Task: estimate the r²SCAN+rVV10 result for a (001)-stacked superlattice of perovskite-structured SrTiO<sub>3</sub> and CaTiO<sub>3</sub> (1 and 3 cation planes in turn, stress-free, space group Pmc21) (remark: not checked against measurements).
Answer: effective coordination number of Ca 8, greatest distance of any Ca atom from its ideal site 0.26 Å, average Ti bond length 1.950 Å, minimum Ti bond distance d<sub>min</sub> 1.894 Å, effective coordination number of Ti 5.9 and greatest distance of any Ti atom from its ideal site 0.08 Å